Calculated properties

Ge(100)-(2×1) with each dimer carrying SH on one atom and H on the other, SH always on the same side of the row, reaction S-H* + Si2Cl6 → S-Si(SiCl3)Cl2* + HCl (first ligand exchange; SiCl3 = trichlorosilyl), 1.28 nm² simulation cell | HSE06-D3(BJ)//r²SCAN+rVV10 (remark: not checked against measurements) | reactant adsorption energy (negative if bound): -0.57 eV | energy change on going from the separated reactants to the separated products: -0.02 eV | best-site reaction energy including product desorption, from separated reactants to separated products (best of the sites found): -0.20 eV | reaction energy to the adsorbed product state, referenced to the separated reactants, before desorption: -0.08 eV | product desorption energy: 0.06 eV
hydroxylated α-cristobalite SiO₂(101) (single silanols, 4.9 OH/nm²), reaction O-Zr(MeCp)2(OMe)* + NH3 → O-Zr(MeCp)2(NH2)* + MeOH (co-reactant's ligand exchange; following O-H* + Zr(MeCp)2Me(OMe) → O-Zr(MeCp)2(OMe)* + CH4; the grafted Zr is bonded to one O of the surface), computational cell spanning 1.63 nm^2 | r²SCAN+rVV10 (remark: not checked against measurements) | E_ads before reaction (negative = bound): -0.53 eV | final-state energy with the by-product desorbed, referenced to the isolated reactants: 0.79 eV | ΔE_rxn from separated reactants to products still adsorbed on the surface: -0.11 eV | gaseous product desorption energy: 0.89 eV